{"compound": "trigonal SrMgZnF₆", "space_group": "P3̄1c", "method": "r2SCAN shifted to the HSE06 gap", "RI (long-wavelength limit)": 1.41, "high-frequency relative permittivity": 2.00, "589 nm refractive index": 1.42, "double refraction at long wavelengths": 0.004, "Δn at 589 nm": 0.004, "Abbe number V_d": 110}
{"compound": "monoclinic Na₂TlPuBr₈", "space_group": "P2/m", "method": "HSE06", "theoretical min. direct gap [eV]": 1.69}
{"compound": "orthorhombic Sr₃Au₃Zn₂", "space_group": "Cmcm", "method": "r2SCAN", "cell volume per atom [A^3/atom]": 25.3}
{"compound": "hexagonal La₃SnN", "space_group": "P6₃/mmc", "method": "r2SCAN+rVV10", "E_f [eV per atom]": -1.15}
{"compound": "monoclinic Ca₂ZrSnN₄", "space_group": "P2/m", "method": "r2SCAN", "effective mass of electrons [m_0]": 0.45}
{"compound": "Cs2WBr2F4", "space_group": "I4/mmm", "method": "r2SCAN+U+rVV10", "maximum spin moment within an atomic sphere [μ_B]": 0.89}
{"compound": "monoclinic Tl₃CdPu₂S₆", "space_group": "C2/m", "method": "r2SCAN+rVV10", "hole effective mass along [010] [m_0]": 21}
{"compound": "HfAu4In", "space_group": "C2/m", "method": "r2SCAN", "number of 5p electrons per indium atom in filled states": 2.4, "centre of gravity of the occupied In 5p states with respect to the Fermi energy [eV]": -4.26}